DFT (r2SCAN) predicts that CaVO₃(011̄2) surface (#167) (CaO termination above O) has an electron work function of 2.16 eV.
DFT (r2SCAN) predicts that CaIr₃Si₇(0001) surface (#167) (3 Si termination above Ir₃Si) has an electron work function of 4.90 eV.
DFT (r2SCAN) gives Ba₂Al₇Si(001) surface (#115) (Al termination above AlSi) an electron work function of 4.13 eV.
DFT (r2SCAN) predicts that HoMgSn(110) surface (#139) (Mg termination above HoSn) has an electron work function of 3.63 eV.